Computed values

tetragonal Al2CuCo3 (P4mm), +3% biaxial strain in the (001) plane, other dimensions held / OFR2 / net magnetic moment: 0.5 μB/atom
YAg5 (F-43m) / DFT-r2SCAN / formation energy: -0.2 eV/atom
tetragonal Hg3Ti2Hf (P4/mmm) / DFT-r2SCAN / density: 12.61 g/cm³ / mean distance to the nearest neighbour: 2.904 Å / lattice constant a: 3.355 Å / lattice constant c: 10.25 Å / mean distance from the Hg site to its 14 nearest neighbours: 3.118 Å
Mg3CdSSeTe2 (Cm) / vdW-DF2 / calculated band gap: 1.2 eV